Simulation summary

Crystal & Space group & Case & Method & Remark & Result \\
\hline
V2AgO4 & I41/amd & no spin & LDA & - & V/N 11 Å³ per atom \\
La2MnAlO6 & C2/m & - & SCAN & - & magnetization M 0.4 μ_B/atom \\
Mg2Cd3Te5 & Imm2 & - & MACE-MPA-0 (machine-learned potential) & - & V/N 36 Å³ per atom \\
SnGeO4 & P21/c & - & PBE & without LO-TO splitting & maximum zone-center phonon frequency (no LO-TO splitting) 657 cm⁻¹ \\
ScIn2GaN4 & P3m1 & -2.4% biaxial strain in the (0001) plane & PBE & - & harmonic mean of the directional hole effective masses 0.585 m0; elastic strain energy 14.06 meV/atom; average in-plane stress (tensile positive) -6.485 GPa \\
SrPb3 & Pm-3m & -2% biaxial strain in the (001) plane & r²SCAN & - & average in-plane stress (tensile positive) -1.215 GPa \\
CsTiBr3 & P63/mmc & - & PBEsol & - & ΔEf -1.6 eV/atom \\
HfSnO4 & P21212 & - & r²SCAN & doubtful & harmonic mean of the directional hole effective masses 2.381 m0 \\
Au2PdSn3 & R-3c & - & PBE & - & ΔEf -0.2 eV/atom \\
SnSi5Ge6 & P-4m2 & - & PBE & - & harmonic mean of the directional hole effective masses 0.101 m0 \\
HfZrMoN3 & P-3m1 & - & PET-OMat-S (machine-learned potential) & - & V/N 11 Å³ per atom \\
Hf2Zr2NbC3N2 & Imm2 & - & PBEsol & - & V/N 12 Å³ per atom \\
GeS2 & P42/nmc & - & r2SCAN+D3(BJ) & doubtful: it includes the strain energy of another functional's geometry & total energy with respect to the I-42d structure 26.40 meV/atom \\
Na2GeO3 & Cmc21 & - & AM05 & - & electron band mass 0.43 m0 \\
orthorhombic ZnSiN2 & Pna21 & +1% uniaxial strain along [100] & PBE+D3(BJ) & - & calculated energy gap 3.4 eV \\
AuAg9InSn & Pm & - & MACE-MPA-0 (machine-learned potential) & - & compression modulus 74 GPa \\